First-principles data

At the a search for surface states (r²SCAN) level, orthorhombic perovskite lanthanum yttriate (face: (1 0 0), atoms: as cut) shows a computed total extent of surface states into the band gap of 3.15 eV, a computed energy by which filled surface states extend into the bandgap of 1.63 eV and a computed energy depth to which empty surface states extend into the bandgap of 1.53 eV.
At the r2SCAN meta-GGA level, the (0001) facet of GeInSe3 (space group R-3, #148) shows an E_vac − E_VBM of 6.17 eV.
According to r²SCAN+U, Co8Nb8O48Sr15Zn (space group P1, #1) has a magnetic moment of 0.00 μ_B/atom.
According to HSE06 hybrid DFT, Ba5Ta4O15 (space group P-3m1) has a computed electronic band gap of 4.55 eV. In the lab, it shows an optical gap of 3.97 eV (hexagonal layered perovskite, powder, 298 K, UV-vis diffuse reflectance).
At the r²SCAN+D4 level, Bi4CdSe7 (space group P-3m1, #164) (no spin) shows a ΔE_f of -0.48 eV per atom.
According to r²SCAN, averaged at 300 K, over all directions, Zn3WN4 (space group Pmn21) has a mean hole effective mass m_h* of 1.55 m₀.
According to r2SCAN meta-GGA, the (112) surface of Pr2CuGa7 (space group P4mm) has a surface energy of 0.84 J m-2.
At the DFT (PBEsol) level, the (310) facet of Ta8W (space group I4/mmm, #139) shows an electron work function of 4.12 eV.